| Compound | Symmetry | Theory | Remark | net magnetization [Bohr magnetons per atom] |
|---|---|---|---|---|
| CuInSe2 | P3m1 | r²SCAN+rVV10 | - | 0.0 |
| YMgFeCo3 | R3m | DFT (r2SCAN) | - | 1.1 |
| Cu2WO6 | P42/mnm | DFT (r2SCAN) | - | 0.0 |
| FeNb2O7 | P-1 | r²SCAN+U+rVV10 | - | 0.0 |
| CuZn | P213 | DFT (r2SCAN) | - | 0.0 |
| CuHfSnO5 | Cmc21 | r²SCAN+rVV10 | - | 0.0 |
| NbGe5 | P21/c | DFT (r2SCAN) | - | 0.0 |
| Ni3Sc2O6 | C2/m | r²SCAN+U | - | 0.0 |
| CoAlO3 | R3c | r²SCAN+U | - | 0.0 |
| LaBiRuO5 | Pbcn | r²SCAN+rVV10 | the magnetic order is undecided | 0.2 |
| Mg2Cr2S5 | Pmm2 | r²SCAN+rVV10 | the magnetic order is undecided | 0.7 |
| Ni3RuSb3 | Cmcm | r²SCAN+rVV10 | - | 0.0 |
| CaMg5Bi3 | P-3m1 | DFT (r2SCAN) | - | 0.0 |
| BiPt3O4 | Pm-3n | DFT (PBEsol) | - | 0.0 |
| Cu3MoO6 | P-1 | DFT (r2SCAN) | - | 0.0 |
| Co5Ga8 | I-43m | DFT (LDA) | - | 0.0 |
| YFe5CoNi3Si4 | Ima2 | DFT (r2SCAN) | - | 0.0 |
| AgFe2F8 | Pmna | r²SCAN+U | - | 0.0 |
| CuScO | R3 | DFT (r2SCAN) | - | 0.0 |
| Au2MoCO6 | P-1 | r²SCAN+rVV10 | - | 0.0 |
| Zr4Ti3TaMn12Ni4 | R3 | DFT (r2SCAN) | the magnetic order is undecided | 0.5 |
| CuGaMo2O8 | P2/c | DFT (r2SCAN) | - | 0.0 |
| MnCo2B | Immm | DFT (r2SCAN) | the magnetic order is undecided | 1.4 |
| SrZn2MoN4 | Pna21 | DFT (r2SCAN) | - | 0.0 |
| Fe3Ir4Ga | P42/mmc | DFT (r2SCAN) | - | 0.0 |
| MoNi2Si2 | R-3m | DFT (r2SCAN) | the magnetic order is undecided | 0.1 |
| HoRh3B2 | P6/mmm | DFT (r2SCAN) | 4f moments left out | 0.0 |
| Cs4(CN)Br3 | R3m | DFT (r2SCAN) | - | 0.0 |
| CuO | Cc | r²SCAN+U | - | 0.0 |
| KMn3CuAs3 | P4/nmm | DFT (r2SCAN) | - | 0.0 |
| FrFe2Cl7 | Aea2 | r²SCAN+U | - | 0.0 |
| SrCu4O3 | Pmmm | DFT (r2SCAN) | - | 0.0 |